Simulation summary

A neutral O interstitial defect in Hf8C4N3 in C2/m (30-atom cell) was studied in HSE06, where its density of states N(E) averaged over approximately EF ± 0.4 eV equals 0.195 states/eV per atom.